compound, space group, system, method, remark, result
ordered Ta0.25Nb0.75O2, No. 10, -, PBE+D3(BJ), -, volume 12.1 Å³/atom
BiGaAu2Gd2, No. 187, -, GGA-PBEsol, -, volume 22.8 Å³/atom
Zn3Au, No. 221, on the lattice of AuCu3, AM05, -, mean Fermi velocity 13.56 10⁵ m/s
CuPt3, No. 47, at 5 GPa, MEAM (force field), -, lowest optical phonon at the zone centre (negative if imaginary) 91.58 cm⁻¹
CuAu-I-type MnPt, -, -, optB88-vdW, not the ground state, magnetic moment 2.18 μB/atom
In2Ga2SSe3, P3m1, -, GGA-PBEsol, -, electron effective mass 0.12 m_e
pyrite-type platinum diphosphide, No. 205, -, GGA-PBE, -, lowest optical phonon at the zone centre (negative if imaginary) 125.0 cm⁻¹
PdCoF4, No. 65, +1.5% biaxial strain in the (001) plane, GGA-PBE, doubtful, lattice constant c 3.168 Å; shortest distance from F to its first shell of neighbours 1.978 Å